Calculated properties

## SiO2 (amorphous, OH coverage 4.1 nm⁻²), reaction O-H* + O-Ge(OH)3* → (O)2Ge(OH)2* + H2O (condensation; following O-H* + GeCl4 → O-GeCl3* + HCl and then O-GeCl3* + H2O → O-GeCl2(OH)* + HCl and then O-GeCl2(OH)* + H2O → O-GeCl(OH)2* + HCl and then O-GeCl(OH)2* + H2O → O-Ge(OH)3* + HCl; the grafted Ge is bonded to one O of the surface), A_cell = 1.45 nm²
HSE06-D3(BJ)//r2SCAN+rVV10 results
remark: not checked against measurements; one patch of a glass that a learned potential made
activation energy: 0.68 eV

## one W atom incorporated in the a-SiC:H network with 42% H, q = 0, average of the lowest-energy sites of the cells
r2SCAN meta-GGA results
remark: not checked against measurements; the glass is a bond-switching model
E_sol vs. bulk W: 3.14 eV
E_sol (ref. free W atom): -4.78 eV

## C-type yttria, O_i–Ge_Y pair, charge +2, spin 1/2, on the Y site with 6 O at a mean 2.28 Å, about C1 symmetry, nucleus: O with 3 Y at 2.26 to 2.35 Å and 1 O at 2.58 Å, with the most spin
r2SCAN on HSE06 geometries results
remark: in a test radical the isotropic part was over 25% off the all-electron value
isotropic ¹⁷O hyperfine constant A_iso: -84.1 MHz
¹⁷O anisotropic HFCC A_aniso (A∥ = A_iso + 2A_aniso): -110 MHz

## ordered In0.5Al0.5P (P-4m2, #115), W_Al defect, using elemental reference phases for the atomic chemical potentials
HSE06 hybrid DFT results
remark: a hybrid suits this metal reservoir poorly; not checked against measurements
defect formation energy E^f for a mid-gap Fermi level: 3.58 eV
q minimizing the formation energy E_f(q) at E_F = E_g/2 above the VBM: 1 e
formation energy at the VBM for charge state +2: 2.35 eV
formation energy at the VBM for charge state +1: 2.44 eV
formation energy at the VBM for charge state 0: 3.72 eV
formation energy at the VBM for charge state -1: 5.56 eV

## N_O near the a-Al2O3/a-InGaZnO4 interface, 2.7 Å from interface 2 in a-InGaZnO4, coordinated by 1 Ga, 2 In and 1 Zn
HSE06 hybrid DFT results
remark: one site in one model; this method missed its lab check
a_iso (14N, atom with the most spin, q = +2): 44.2 MHz

## Si–Ge bond cleavage in SiH2(GeH3)-GeH3 (a cluster model of SiGe) by F⁻ in aqueous solution, 6 added explicit waters, c(etchant) = 1 mol/L, along the associative path
ωB97M-V/C-PCM//B3LYP-D4 results
remark: this method missed its lab check; the change with temperature is unreliable; ωB97M-V's barriers for Ge and SiGe are far above those from measured etch rates
per-bond log10 TST rate (rate in s⁻¹) for 1 M etchant at T = 80 °C: 1.7

## bulk CoO (Fm-3m), etch reaction CoO(s) + 2 HCl(g) + 2 PMe3(g) → CoCl2(PMe3)2(g) + H2O(g)
r2SCAN+rVV10 results
remark: another spin state is close in energy
overall energy of reaction per atom etched: -2.28 eV

## bare (110)-oriented tantalum surface, adsorbed product of the step WCl4* → WCl3* + Cl* (earlier: WCl5 dissociates at its bond to Cl), adsorbed at an areal density of 0.81/nm²
r2SCAN on r2SCAN+rVV10 geometries results
remark: the product may have lower forms
Φ_(surface+adsorbate): 4.00 eV

## amorphous Ga-Zn oxide (Ga:Zn = 1:5), O atom (neighbours Ga at 1.87 Å (which has 4 O), Ga at 1.90 Å (4 O), Ga at 1.92 Å (4 O)), defect-free, quenched sample 7, 1 eV broadening, energy scale calibrated to ZnO's measured peak
LAK with a full core hole on r2SCAN geometries results
remark: not checked against measurements; a learned potential made the glass
O K-edge σ_abs at peak 1 of 3: 1.09 Mb
σ_peak (O K-edge, 2nd of 3 peaks): 0.64 Mb
O K-edge XAS peak height (absolute cross section, 3rd of 3 peaks): 0.42 Mb

## bixbyite In2O3 (Ia-3), Ge on In's site next to Si on In's site, charge +2, C1 symmetry, local vibrational mode: the 2nd highest of 5 found about its light atoms, mainly a stretch of O-Si
RPBE at r2SCAN's lattice results
remark: its lab check passed, but had no case like this
harmonic vibrational frequency: 753 cm-1

## gas-phase reaction CH3CH2NCH2 → CH2NCH2 + CH3
PBE0-D3(BJ) results
remark: not checked against measurements
ΔH_298K of reaction: 310.7 kJ/mol
ΔS_reaction (T = 298 K, P = 1 bar): 153 J/(mol K)

## a-InGaZnO (In:Ga:Zn = 2:1:3), Ga atom (bonded to 5 O; 2.71 Å from the defect) at interstitial H (charge +1; as a hydroxyl; nearest metals Zn at 2.4 Å, Zn at 2.5 Å, In at 2.5 Å, Ga at 2.7 Å and In at 2.7 Å)
r2SCAN meta-GGA results
remark: such values missed their lab check; a learned potential made the glass; includes a lasting rearrangement of the glass; the sign means little, as η is near 1
⁷¹Ga quadrupole coupling constant (C_Q): 14.7 MHz
asymmetry parameter η of the electric field gradient tensor: 0.96